SrSm2O4 (space group Fd-3m), temperature: 600 / Boltzmann equation in the hybrid HSE06 / direction-averaged lattice thermal conductivity κ_lat at 600 K from the HSE06 phonon BTE: 5.59 W/(m·K) / LTC in the most thermally resistive direction at 600 K from the phonon Boltzmann equation at the HSE06 level: 5.59 W/(m·K) / κL,max/κL,min at 600 K (HSE06, BTE): 1.00 / HSE06-BTE average phonon linewidth normalized by frequency at 600 K: 4.97 % / relative weight of the Wigner coherence term in κ_lat at 600 K (BTE with the HSE06 hybrid functional): 8.59 %